{"compound": "ZrCl4 adsorbed on bare Nb(110)", "system": "coverage 0.81 per nm², intact", "method": "vdW-DF2", "remark": "partly dissociated, with a bond stretched by over 18%", "minimum Zr-Nb distance between adsorbate Zr and surface Nb [angstrom]": 2.61}